Calculated properties

- Ti5MoZn4 in P4/mmm, (110) surface, 6.7 Å film: SevenNet-l3i5 (machine-learned potential) γ_surf 1.45 J/m²
- Co2PtNi2Al5 in P4/mmm, (110) surface, 4.0 Å film: MACE-MPA-0 (machine-learned potential) γ_surf 1.70 J/m²
- IrB in P-6m2, (11-20) surface, 7.5 Å film: r²SCAN γ_surf 2.34 J/m²
- VCr2Mn in F-43m, (110) surface, 8.0 Å film: r²SCAN+rVV10 (remark: doubtful: the run may have ended in a false, metastable or unconverged electronic or spin state) γ_surf 3.52 J/m²
- MnAsSe in P2_1/c, (001) surface plane, 10.7 Å thick film: GGA-PBEsol γ_surf 0.81 J/m²
- UAsS in P4/nmm, (100) surface plane, 5.7 Å thick film: GGA-PBEsol γ_surf 1.36 J/m²
- Ta-Nb-Mo compound TaNb2Mo3 in Cmm2, (010) surface plane, 11.4 Å thick film: r²SCAN+SOC (remark: doubtful: it includes the strain energy of another functional's geometry) γ_surf 2.68 J/m²
- TiVO4 in C2221, (110) surface, 13.8 Å film: r²SCAN γ_surf 0.84 J/m²